First-principles data

CsCuS (cesium copper sulfide) in Cmcm
functional: AM05
lowest zone-center optical phonon frequency (negative if imaginary): 37.54 cm-1

Ta2WSiC4 in P3m1
functional: DFT-HSE06
D(E) averaged from about 0.2 eV below to about 0.2 eV above EF: 0.350 states/eV per atom

Rb2Cd2H4ClF in I4/mmm
functional: rVV10
calculated bandgap energy: 0.0 eV

SnSi2 in Imma, at 1 GPa
functional: PET-OMAD-S (machine-learned potential)
volume: 24 Å³ per atom